the gas-phase ion-pair formation e⁻ + Mo(allyl)2 → Mo(allyl)⁺ + allyl⁻ + e⁻ was studied in r²SCAN-D4//ωB97X-D3(BJ) (remark: not checked against measurements; a ground state's spin is unsure), where its reaction threshold energy from thermochemistry at 0 K equals 8.78 eV.
dissociative electron attachment to gas-phase CF3CF=CH2 forming CH2CFCF2⁻ + F (parent molecule: 2,3,3,3-tetrafluoropropene) was studied in B2GP-PLYP-D3(BJ)//ωB97X-D3(BJ) (remark: not checked against measurements), where its reaction threshold energy from thermochemistry at 0 K equals 3.79 eV.
the gas-phase dissociative ionization e⁻ + SnH3(SMe) → SnH2(SMe) + H⁺ + 2 e⁻ was studied in PBE0-D3(BJ)//ωB97X-D3(BJ) (remark: not checked against measurements), where its reaction threshold energy from thermochemistry at 0 K equals 16.59 eV.
the gas-phase ion-pair formation e⁻ + W(NMe2) → W⁺ + NMe2⁻ + e⁻ was studied in ωB97M-V//ωB97X-D3(BJ) (remark: not checked against measurements), where its reaction threshold energy from thermochemistry at 0 K equals 10.70 eV.
Within PBE0-D3(BJ)//ωB97X-D3(BJ), the gas-phase ion-pair formation e⁻ + SiH2(SMe) → SiH(SMe)⁺ + H⁻ + e⁻ (remark: not checked against measurements) is found to have a reaction threshold energy from thermochemistry at 0 K of 10.07 eV.
Within ωB97M-V//ωB97X-D3(BJ), ion-pair production in the gas phase (e + Ru(O2CH)3 → Ru(O2CH)2⁺ + O2CH⁻ + e) (remark: not checked against measurements) is found to have a reaction threshold energy from thermochemistry at 0 K of 8.52 eV.
Within B2GP-PLYP-D3(BJ)//ωB97X-D3(BJ), the gas-phase ion-pair formation e⁻ + SnMe2Br → SnMe2⁺ + Br⁻ + e⁻ (remark: not checked against measurements) is found to have a reaction threshold energy from thermochemistry at 0 K of 6.87 eV.
the gas-phase reaction e + CoH2 → CoH + H⁺ + 2e was studied in ωB97M-V//ωB97X-D3(BJ) (remark: not checked against measurements), where its reaction threshold energy from thermochemistry at 0 K equals 15.80 eV.
dissociative electron ionisation of isolated La(SH) (products: La, SH⁺, 2 e⁻) was studied in CCSD(T)//ωB97X-D3(BJ) (remark: not checked against measurements; spin-contaminated; an atom's spin-orbit lowering may be too small), where its reaction threshold energy from thermochemistry at 0 K equals 14.08 eV.
Within PBE0-D3(BJ)//ωB97X-D3(BJ), the gas-phase dissociative ionization e⁻ + LaCl2(NHMe) → LaCl(NHMe)⁺ + Cl + 2 e⁻ (remark: not checked against measurements) is found to have a reaction threshold energy from thermochemistry at 0 K of 10.60 eV.
the gas-phase dissociative electron attachment e⁻ + SnCl(NH2)2 → Sn(NH2)2 + Cl⁻ was studied in PBE0-D3(BJ)//ωB97X-D3(BJ) (remark: not checked against measurements), where its reaction threshold energy from thermochemistry at 0 K equals -1.34 eV.
Within PBE0-D3(BJ)//ωB97X-D3(BJ), the gas-phase ion-pair formation e⁻ + Si(O)Me → SiO⁻ + CH3⁺ + e⁻ (remark: not checked against measurements) is found to have a reaction threshold energy from thermochemistry at 0 K of 10.88 eV.
the gas-phase dissociative ionization e⁻ + HNEtMe → NHEt + CH3⁺ + 2 e⁻ (parent molecule: ethylmethylamine) was studied in CCSD(T)//ωB97X-D3(BJ), where its reaction threshold energy from thermochemistry at 0 K equals 13.22 eV.
the gas-phase dissociative ionization e⁻ + AlEt3 → AlEt2⁺ + C2H5 + 2 e⁻ was studied in r²SCAN-D4//ωB97X-D3(BJ) (remark: not checked against measurements), where its reaction threshold energy from thermochemistry at 0 K equals 9.11 eV.
Within ωB97M-V//ωB97X-D3(BJ), the gas-phase EI fragmentation Si2HCl5 + e⁻ → [SiCl3SiHCl]⁺ (rearrangement ion) + Cl + 2e⁻ (parent molecule: pentachlorodisilane) (remark: not checked against measurements) is found to have a reaction threshold energy from thermochemistry at 0 K of 12.07 eV.
the gas-phase dissociative electron attachment e⁻ + Al(nPr)Cl2 → AlCl2⁻ + nPr was studied in ωB97M-V//ωB97X-D3(BJ) (remark: not checked against measurements), where its reaction threshold energy from thermochemistry at 0 K equals 1.03 eV.
Within PBE0-D3(BJ)//ωB97X-D3(BJ), the gas-phase ion-pair formation e⁻ + GaCl2Br → GaClBr⁺ + Cl⁻ + e⁻ (remark: not checked against measurements) is found to have a reaction threshold energy from thermochemistry at 0 K of 8.50 eV.
the gas-phase reaction e + AlF(OH) → Al(OH) + F⁺ + 2e was studied in B2GP-PLYP-D3(BJ)//ωB97X-D3(BJ) (remark: not checked against measurements), where its reaction threshold energy from thermochemistry at 0 K equals 22.01 eV.
the gas-phase dissociative ionization e⁻ + TaCl3I → TaCl3⁺ + I + 2 e⁻ was studied in ωB97M-V//ωB97X-D3(BJ) (remark: not checked against measurements), where its reaction threshold energy from thermochemistry at 0 K equals 10.43 eV.
the gas-phase reaction e + HNCO → HNC + O⁺ + 2e (parent molecule: isocyanic acid) was studied in CCSD(T)//ωB97X-D3(BJ), where its reaction threshold energy from thermochemistry at 0 K equals 19.15 eV.
the gas-phase dissociative ionization e⁻ + Te(tBu)2 → Te(tBu) + tBu⁺ + 2 e⁻ was studied in PBE0-D3(BJ)//ωB97X-D3(BJ) (remark: not checked against measurements), where its reaction threshold energy from thermochemistry at 0 K equals 8.56 eV.
Within B2GP-PLYP-D3(BJ)//ωB97X-D3(BJ), the gas-phase ion-pair formation e⁻ + NbFCl3 → NbCl3⁺ + F⁻ + e⁻ (remark: not checked against measurements) is found to have a reaction threshold energy from thermochemistry at 0 K of 10.15 eV.
the gas-phase dissociative electron attachment e⁻ + SiF(OMe) → Si(OMe) + F⁻ was studied in CCSD(T)//ωB97X-D3(BJ) (remark: not checked against measurements), where its reaction threshold energy from thermochemistry at 0 K equals 3.18 eV.
the gas-phase electron-impact dissociative ionization e + SiClBr3 → SiClBr2⁺ + Br + 2e was studied in r²SCAN-D4//ωB97X-D3(BJ) (remark: not checked against measurements), where its reaction threshold energy from thermochemistry at 0 K equals 11.49 eV.